With r2SCAN meta-GGA, we obtain for Ba₅In₃Ga₂Sn (space group P6̄m2) a reflectance (450 nm) of 49 %, a reflectance (550 nm) of 52 %, a reflectance (633 nm) of 54 % and a reflectance (650 nm) of 55 %.
Calculations on C₁₅H₈FNO₂ (space group P1̄) with r²SCAN+rVV10 yield an energy of formation of -0.20 eV per atom.